Computed values

DFT-r2SCAN run on monoclinic Ag1 In1 Ir1 La2 (P21/m, no. 11) finished: average Bader volume of La = 24.5 Å3, average Bader volume of Ir = 26.7 Å3, average Bader volume of Ag = 30.9 Å3, average Bader volume of In = 25.5 Å3
DFT-r2SCAN run on hexagonal B1 Ca1 Ni2 (P6222, no. 180) finished: imaginary part of the interband dielectric function at 0.5 eV = 67, imaginary part of the interband dielectric function at 0.75 eV = 36, imaginary part of the interband dielectric function at 1 eV = 42, imaginary part of the interband dielectric function at 1.25 eV = 43, imaginary part of the interband dielectric function at 1.5 eV = 28, imaginary part of the interband dielectric function at 2 eV = 18
DFT-r2SCAN run on orthorhombic Ca3 Ga5 (Cmcm, no. 63) finished: dNN(Ga–Ga) = 2.62 Å, distance between the nearest calcium and gallium atoms = 3.09 Å
DFT-r2SCAN run on TaRhGa (P-62m) finished: DOS at EF with SOC = 0.49 per eV per atom
r2SCAN+rVV10 run on tetragonal Br3 Cs2 I1 Sn1 (I4mm, no. 107) finished: distance between the nearest tin and bromine atoms = 2.88 Å, distance between the nearest tin and iodine atoms = 3.22 Å, distance between the nearest cesium and bromine atoms = 3.65 Å, distance between the nearest cesium and iodine atoms = 3.70 Å
r2SCAN+rVV10 run on monoclinic Ag2 Ce1 Rb2 Te4 (C2/m, no. 12) finished: calculated min. direct gap = 0.25 eV, calculated Eg (with SOC) = 0.12 eV
r2SCAN+U run on rhombohedral Ni3 O24 P6 Sb2 Ti1 (R3, no. 146) finished: NV (300 K) = 1e+21 cm^-3, splitting between the top valence band and the next same-spin band = 0.00 eV, absolute VBM↑–VBM↓ separation = 0.03 eV
DFT-r2SCAN run on hexagonal Ag1 Pb1 Tm1 (P-62m, no. 189) finished: K0 = 76 GPa
r2SCAN+rVV10 shifted to the HSE06 gap run on rhombohedral Dy3 Rb4 Sc1 Se8 (R-3m, no. 166) (remark: 4f levels left out) finished: calculated absorption onset energy minus bandgap = 0.60 eV, direct absorption onset at α = 10 μm⁻¹ = 3.42 eV, α_dir(589 nm) = 0.00 per μm, ideal solar cell efficiency for a 0.5 μm thick absorber with direct absorption only = 4.1 %
r2SCAN+U run on orthorhombic cerium gallate (Pnma, no. 62) finished: slope of ln(magnetic moment) vs. ln(volume) = 0.05, modulus of hydrostatic compression = 182 GPa
DFT-r2SCAN run on orthorhombic Ni2 Pt1 W1 (Pnma, no. 62) finished: ΔEf = -0.2 eV atom⁻¹
DFT-r2SCAN run on orthorhombic Ag14 Sb1 Zn1 (Amm2, no. 38) finished: ΔEf = 0.0 eV atom⁻¹
DFT-r2SCAN run on orthorhombic Ag1 Pd3 Y4 (Pmm2, no. 25) finished: volume per atom = 23 Å3/atom
r2SCAN+rVV10 shifted to the HSE06 gap run on Na4LiBr5 (R-3m) finished: direct absorption onset at α = 1 μm⁻¹ = 5.59 eV, calculated absorption onset energy minus bandgap = 0.01 eV, direct absorption onset at α = 10 μm⁻¹ = 6.33 eV, α_dir(589 nm) = 0.00 per μm, ideal solar cell efficiency for a 0.5 μm thick absorber with direct absorption only = 0.0 %
r2SCAN+rVV10 run on hexagonal Bi1 Na2 Rb4 Sb1 (P-6m2, no. 187) finished: 5s-projected electron count per Sb site in the occupied bands = 1.8, VBM-referenced center of mass of the occupied Sb 5s partial DOS = -7.45 eV, 5p-projected electron count per Sb site in the occupied bands = 4.7, VBM-referenced center of mass of the occupied Sb 5p partial DOS = -0.56 eV
DFT-r2SCAN run on tetragonal B1 Co1 Mg1 (P4/nmm, no. 129) finished: ΔEf = -0.2 eV atom⁻¹